Computed values

With r2SCAN, we obtain for a film, in (101) orientation, of OSc₂ (about 12 Å thick, with lutetium in place of the outermost scandium) a theoretical band-gap energy of 0.0 eV.
Calculations on the (001) surface of MoCo8 (space group I4/mmm) (3.5 Å film) with PBEsol+SOC (remark: doubtful) yield a theoretical band-gap energy of 0.0 eV.
Calculations on C₃LaSe₃Y₅ (space group Cm) with r2SCAN yield a Voigt–Reuss–Hill shear modulus of 64.91 GPa, an isotropic Young's modulus in the Voigt–Reuss–Hill (VRH) scheme of 159.6 GPa, a mixing enthalpy with respect to R-3m Y₂CSe and R-3m La₂CSe of 18.61 meV atom⁻¹, a Poisson's ratio from the Hill-averaged bulk and shear moduli of 0.229, a polycrystalline longitudinal elastic wave velocity vl of 5.721 km/s and a S-wave velocity of the polycrystalline material of 3.392 km/s.
Calculations on Hf₁₁O₃W (space group P-1) (intermediate defect pair) with r2SCAN (remark: doubtful: it includes the strain energy of another functional's geometry) yield an E_int of the pair (< 0 for attraction) of -0.240 eV.
Calculations on AgIn₂SnSr (space group I4mm) with PET-OMat-S (machine-learned potential) (remark: without LO-TO splitting) yield an ω_max(Γ) of 159 1/cm.
Calculations on BiGa₄S₈Sb₃ (space group R-3m) with PET-OMat-S (machine-learned potential) yield an elastic stiffness constant C44 of 30.59 GPa, a frequency of the highest optical mode at Γ in the computed cell of 233.9 1/cm, a mixing enthalpy with respect to R-3m GaBiS₂ and R-3m GaSbS₂ of 1.630 meV atom⁻¹, a Poisson's ratio from the Hill-averaged bulk and shear moduli of 0.326, a polycrystalline longitudinal elastic wave velocity vl of 4.033 km/s and a S-wave velocity of the polycrystalline material of 2.051 km/s.
With PBEsol, we obtain for ordered MgSn₀.₅Si₀.₅As₂(100) surface (space group I-4) (slab thickness = 6.0 Å) a theoretical minimum direct energy gap of 1.125 eV.
With r2SCAN+SOC, we obtain for a La_{Pu} center in cubic Laves phase Al₂Pu (1 out of 16) (remark: doubtful: the moment doesn't fit the electron count, so bands are partly filled on this k-mesh) a total magnetization of the cell of 3.691 μB, a maximum local spin moment of 5.141 μB and a maximum absolute local orbital moment of 1.708 μB.
With PET-OMAD-S (machine-learned potential), we obtain for Ag₂AsS₃ (space group Imm2) a formation energy per atom of -0.1 eV per atom.
Calculations on a V_{Ti}× center (site 1 of 6) in C₃Cr₂N₅Ti₆ (space group P1) (32-atom host supercell, chemical potentials taken from the elemental phases) with LDA (remark: doubtful: it includes the strain energy of another functional's geometry) yield a formation enthalpy of 6.6 eV.
With rMS-RPBEl, we obtain for a V_{S}× center (site 7 of 8) in MoNb₂S₈Sn (space group P3m1) (36-atom host supercell, chemical potentials taken from the elemental phases) (remark: doubtful: it includes the strain energy of another functional's geometry) a formation enthalpy of 2.8 eV.
As measured, undoped GeS2 (phase not stated) has a band gap of 3.4 eV. Calculations on a Bi_{Ge} center in GeS₂ (space group P4₂/nmc) (1 out of 8) with LDA yield a theoretical widest gap in the density of states around EF of 0.859 eV and a theoretical energy of the lowest unoccupied state relative to the highest occupied state of 0.000 eV.
Calculations on Au₅Cu(10-10) surface (space group P-62m) (slab thickness = 4.2 Å) with HSE06 (remark: doubtful: it includes the strain energy of another functional's geometry) yield a surface energy per unit area of 1.1 J/m².
Calculations on As₂CaSrZn (space group Cmc2₁) with HSE06 yield a theoretical band-gap energy of 1.4 eV.
With r2SCAN, we obtain for a Sn_{Ga} center in GaLa (space group C2/c) (1 out of 14) a near-Fermi-level density of states (DOS, window half-width ≈ 0.4 eV) of 0.869 states/eV per atom.
With HSE12, we obtain for AsS₄Y (space group P-1) a theoretical band-gap energy of 2.9 eV.
Calculations on Cd substituting for Sn in PdAuSn4 (space group P4/mmm) (12.5% Cd) with HSE06 yield a near-Fermi-level density of states (DOS, window half-width ≈ 0.4 eV) of 0.330 states/eV per atom.
Calculations on a Tl_{In} center in chalcopyrite CuInTe₂ (1 out of 10) with HSE06 yield a lattice constant a of 6.254 angstrom, a unit-cell parameter c of 12.55 angstrom, a ⟨dNN⟩ (dopant site, 4-fold coordination) of 2.870 angstrom and a volume change per atom of 0.300 %.
With N12, we obtain for a neutral Ni-on-Pd antisite in PdNiIn2 (space group Fm-3m) (32-atom cell, from the pure elements) (remark: doubtful: it includes the strain energy of another functional's geometry) a formation enthalpy of 0.6 eV.
Calculations on RhPt2Ni2Al5 (space group P4/mmm) with r2SCAN+rVV10 yield a near-Fermi-level density of states (DOS, window half-width ≈ 0.2 eV) of 0.350 states/eV per atom.
Calculations on an As_{P} center (site 5 of 6) in Al₆GaNP₆ (space group Cm) (1 out of 18) with rev-vdW-DF2 yield a theoretical widest gap in the density of states around EF of 0.928 eV and a theoretical energy of the lowest unoccupied state relative to the highest occupied state of 0.928 eV.
Calculations on HfS₂(001) surface (space group Fd-3m) (slab thickness = 5.1 Å) with HSE06 yield a theoretical minimum direct energy gap of 2.567 eV.
Calculations on LaO₄V(001) surface (space group I4₁/a) (slab thickness = 11.9 Å) with r2SCAN yield a surface energy per unit area of 0.7 J/m².
Calculations on ordered HgSn₀.₅Ge₀.₅As₀.₅P₁.₅ (space group P1) with MACE-MPA-0+D3(BJ) (machine-learned potential) yield a Voigt–Reuss–Hill shear modulus of 18.10 GPa, an isotropic Young's modulus in the Voigt–Reuss–Hill (VRH) scheme of 50.02 GPa, a frequency of the highest optical mode at Γ in the computed cell of 341.2 1/cm, a mixing enthalpy with respect to I-4 Hg₂SnGeAs₄ and I-4 Hg₂SnGeP₄ of -0.139 meV atom⁻¹, a Poisson's ratio from the Hill-averaged bulk and shear moduli of 0.382 and a polycrystalline longitudinal elastic wave velocity vl of 3.815 km/s.
With LDA, we obtain for Y3NpSb4 (space group Pm-3m) (remark: doubtful: it includes the strain energy of another functional's geometry) a mixing enthalpy with respect to Fm-3m NpSb and Fm-3m YSb of 12.75 meV atom⁻¹.
With r2SCAN-L, we obtain for InNTi₂ MAX phase a near-Fermi-level density of states (DOS, window half-width ≈ 0.4 eV) of 0.541 states/eV per atom.
With B3LYP+SOC, we obtain for a V_{Pd}× center in PbPdTh (space group F-43m) (periodic cell with 24 atoms) a theoretical widest gap in the density of states around EF of 0.447 eV and a theoretical energy of the lowest unoccupied state relative to the highest occupied state of 0.447 eV.
With PBEsol+SOC, we obtain for Li3CeBi2 (space group P-3m1) a magnetic moment per atom of 0.2 Bohr magnetons per atom.
With r2SCAN+SOC, we obtain for the (100) surface of BaAg2SnS2Se2 (space group C2) (8.2 Å film) (remark: doubtful: it includes the strain energy of another functional's geometry) a surface energy per unit area of 0.3 J/m².
Calculations on AsPd₃Se(001) surface (space group C2/m) (slab thickness = 19.2 Å) with HSE03 yield a theoretical band-gap energy of 0.0 eV.
Calculations on a Fe_{Ni} center in CuNiSb₂Sr₂ (space group P-6m2) (1 out of 4) with PBEsol (remark: doubtful) yield a ΔE_sub of 1.2 eV.
With HISS, we obtain for a Cu_{Pd} center (4-fold site) in Pd₃Si₄Sr₂Zn (space group C222) (1 out of 9) a near-Fermi-level density of states (DOS, window half-width ≈ 0.4 eV) of 0.305 states/eV per atom.